Task: estimate the r2SCAN+rVV10 result for neutral Mo on the Nb site (MoNb) (site 1 of 2) in orthorhombic Mo1 Nb2 Re1 S8 in Pmm2, No. 25 (24-atom cell) (remark: doubtful).
Answer: average DOS within approximately ±0.4 eV of the Fermi level 0.132 states/eV per atom

Task: estimate the DFT-PBE result for the (110) surface of GeBiTe2 in P2/m (6.2 Å film) (remark: doubtful).
Answer: average DOS within approximately ±0.2 eV of the Fermi level 0.190 states/eV per atom

Q: What does DFT-PBEsol give for a (100) slab of tetragonal Cl2 I1 Li3 in I4/mmm, No. 139 (9.7 Å film) (remark: doubtful: the cell's symmetry or starting geometry may have kept it from a lower structure)?
A: The average nearest-neighbor distance is 2.528 angstrom, the vertical distance between the film's topmost and bottommost nuclei is 8.340 angstrom and the shortest interatomic contact is 2.395 angstrom.

Task: estimate the MACE-MPA-0 (machine-learned potential) result for orthorhombic Cd1 Ir1 O3 in Cmcm, No. 63.
Answer: Voigt–Reuss–Hill shear modulus 39.88 GPa, E_VRH 109.4 GPa, Poisson's ratio νH in the Hill approximation 0.371, longitudinal sound speed in the polycrystalline material 4.417 km s⁻¹, polycrystalline shear wave velocity 1.999 km s⁻¹ and Debye temperature from elastic wave velocities 295.3 K

Task: estimate the DFT-HSE06 result for a (100) slab of tetragonal Ge1 S4 Sc2 in I-4m2, No. 119 (7.8 Å film).
Answer: CBM depth below vacuum 3.58 eV

Q: What does DFT-PBEsol give for a (110) slab of t-lanthanum vanadate (5.3 Å film)?
A: The E_vac − E_VBM is 7.20 eV.

Task: estimate the DFT-PBE result for a Se substitutional on P (SeP) (site 1 of 2) in hexagonal dimanganese phosphide in P-62m, No. 189 (16.7% Se).
Answer: unit-cell edge length a 6.134 angstrom, lattice constant c 3.308 angstrom, average bond length at the dopant site (9 nearest neighbors) 2.523 angstrom and ΔV_atom/V_atom 2.799 %

Task: estimate the MACE-MPA-0 (machine-learned potential) result for trigonal Pb3 S2 Se1 in P-3m1, No. 164.
Answer: mean atomic volume 28.3 Å3/atom